Computed values

r²SCAN+rVV10 run on P63mc CuI(10-10) on P-4m2 InGaSb2(100) [zincblende (110)] finished: work of separation = 0.25 J/m², shortest distance across = 2.52 Å, interface dipole = 0.67 eV
r²SCAN+rVV10 run on Fm-3m InTe(100) on P4/nmm LaOF(001) (remark: this method failed a lab check: work of separation) finished: work of separation = 0.58 J/m²
r²SCAN+rVV10 run on film of cubic LaCd(110) on orthorhombic Sr2Nb2O7(010) (remark: this method failed a lab check: work of separation) finished: work of separation = 1.49 J/m²
r²SCAN+rVV10 run on Mo(110) on SiO2(0001) (quartz structure) (remark: this method failed a lab check: a work of adhesion's change between two substrates) finished: work of separation = 0.31 J/m², work of adhesion (at most twice the metal's surface energy) = 0.31 J/m², contact angle = 155 degrees